Tantalum on a lattice site (Ta_Ge) in diamond-cubic germanium (charge state +1, Ta relaxed off-center, resembling an interstitial–vacancy pair) was studied in r2SCAN meta-GGA, where its off-centre shift of tantalum relative to the lattice site equals 2.20 Å.